Simulation summary

At the r²SCAN level, a V_S (q = 0) center (next to 2 Pb, 3 Rb and 1 Th) in Rb2ThPbS4 (space group P2/m, #10) (32-atom cell, from the pure elements) shows a defect formation energy of 3.94 eV. At the GGA-PBEsol level, Co2Pt4CuAl (space group Cm, #8) shows a net moment of 0.42 μB per atom. According to HSE, the (0 1 0) face of Ru3Pt2Ag (space group Cm, #8) (8.1 Å film) (remark: doubtful: it includes the strain energy of another functional's geometry) has a surface energy of 2.22 J/m². According to HISS, a two-dimensional (2D) nanosheet of VSnS4 (space group P2/c, #13) (2 layers) (remark: doubtful: this k-mesh is coarse for a metal) has an ionization potential of 7.49 eV. According to r²SCAN, Se substituting for Si in Mg2SiO4 (space group P-3m1) (1 in 6) has a substitution energy of 8.63 eV. At the r²SCAN level, a H_i (q = 0) center in Ga5AlAs5Sb (space group Cm, #8) (36-atom cell) shows a largest shift of a host atom of 0.505 Å. At the r²SCAN level, La3Pd6Zn2Al (space group P-3m1, #164) shows a density of states within about 0.4 eV of the Fermi level of 0.486 states/eV per atom. According to HSE, the (1 0 0) face of CsPb2F5 (space group I4/mmm, #139) (11.8 Å film) (remark: doubtful: the cell's symmetry or starting geometry may have kept it from a lower structure) has a surface energy of 0.21 J/m². At the rev-vdW-DF2 level, a two-dimensional (2D) nanosheet of TiBi (space group P4/nmm, #129) (1 layer) shows a cleavage energy of 0.39 J/m². According to PET-OMat-S (machine-learned potential), a V_Ni (q = 0) center in SrNi2Al9 (space group P6/mmm, #191) (24-atom cell, from the pure elements) has a defect formation energy of 2.13 eV. According to GGA-PBEsol, a neutral Mo vacancy in Ni2Mo3O8 (space group P63mc) (26-atom cell) (remark: doubtful: the moment doesn't fit the electron count, so bands are partly filled on this k-mesh) has a net spin moment of the cell of 6.15 μB and a largest spin moment on one atom of 1.368 μB. According to GGA-PBEsol, UAs (space group Fm-3m) has a density of states within about 0.4 eV of the Fermi level of 2.839 states/eV per atom, a spin polarisation near the Fermi level of 70.51 % and a largest spin moment on one atom of 1.791 μB. When UAs (Fm-3m) is measured, the ordered moment is 1.93 μB (rock-salt, for U, antiferromagnetic phase between 66 and 128 K, neutron diffraction).